| formula | system | functional | remark | mean effective coordination number of Dy | mean bond length of Dy [Å] | mean Bader charge of Dy [e] | shortest distance from Dy to Dy [Å] | shortest distance from Dy to O vacancy [Å] | mean change in the bond vectors far from the dopants [Å] |
|---|---|---|---|---|---|---|---|---|---|
| a free-standing (101) film of 6 cation layers cut from tetragonal (P42/nmc) ZrO2 | indexed on a 3.6 × 3.6 × 5.2 Å cell, bare, doped with 2 Dy for Zr and 1 O vacancy per 45 Å² cell, dopants in the middle layers | r²SCAN+rVV10 | not checked against measurements; the doped film is only metastable | 7.6 | 2.325 | 2.13 | 3.58 | 4.04 | 0.12 |
| isolated slab with 6 metal-atom layers built from bulk ferroelectric Pca21 HfO2 in the (100) orientation | polar axis c, 1×2 cell, bare, doped with 2 Dy for Hf and 1 O vacancy per 51 Å² cell, dopants in the middle layers | r²SCAN+rVV10 | not checked against measurements; the doped film is only metastable | 5.9 | 2.226 | 2.08 | 3.67 | 2.11 | 0.12 |